DFT results

Calculations on rhombohedral KYTe2 [R-3m, no. 166] with HSE06 with spin-orbit coupling where it matters, at 300 K yield a m*_DOS,e (HSE06) of 1.39 m₀. With HSE06 with spin-orbit coupling where it matters, at 300 K, we obtain for orthorhombic In2Se3 [Cmc21, no. 36] (carriers: electrons) a m*_DOS,e (HSE06) of 0.64 m₀.